According to OFR2, neutral Mo on the Nb site (site 2 of 2) in tantalum niobium molybdenum sulfide (TaNb$_2$MoS$_8$) (Pmm2) (24-atom cell) has a DOS within ~0.4 eV of E$_F$ of 0.550 states/eV per atom.
According to EV93, the (100) facet of intermetallic TaPt$_5$ (Cmmm) (9.8 Å film) has an E$_{vac}$ − E$_F$ of 4.47 eV.